First-principles data

1. fcc Cu(110) with a H coverage of 8.3 atoms/nm², randomly deposited and annealed, averaged over 2 configurations, surface cell area 108 Å²: r²SCAN + Boltzmann transport (remark: this method missed its lab check; the samples are probably one ordered structure) surface diffuseness 1 − p (0 = fully specular) 1.000, excess resistivity × film thickness per surface, thick-film limit, mean over current directions 13.16 μΩ cm nm, surface-scattering contribution to the resistivity–thickness product per surface, thick-film limit, current along [1-10] 12.48 μΩ cm nm, surface-scattering contribution to the resistivity–thickness product per surface, thick-film limit, current along [001] 13.83 μΩ cm nm
2. MnP-structured RhSi(010) with 1 O adatom/cell, in-plane cell area 142 Å²: LAK + Boltzmann transport (remark: the same calculation in r2SCAN missed its lab check on pure metals) surface diffuseness 1 − p (0 = fully specular) 0.828, excess resistivity × film thickness per surface, thick-film limit, mean over current directions 167.84 μΩ cm nm, surface-scattering contribution to the resistivity–thickness product per surface, thick-film limit, current along [100] 289.25 μΩ cm nm, surface-scattering contribution to the resistivity–thickness product per surface, thick-film limit, current along [001] 46.77 μΩ cm nm, effective diffuse-scattering area per defect 18.3 Å², Δ(ρt)/n_d with n_d in nm⁻² (clean surface as reference) 37.17 μΩ cm nm